amorphous-phase InGaZnO4, Zn atom (bonded to 5 O; 3.82 Å from the defect) at an O vacancy (charge +2; the missing O was bonded to 3 In and 1 Ga; nearest metals In at 2.2 Å, Ga at 2.4 Å, In at 2.4 Å, In at 2.6 Å and Ga at 3.4 Å)
functional: HSE06 on r2SCAN geometries
remark: such values missed their lab check; a learned potential made the glass; the sign means little, as η is near 1
C_Q(⁶⁷Zn): -8.7 MHz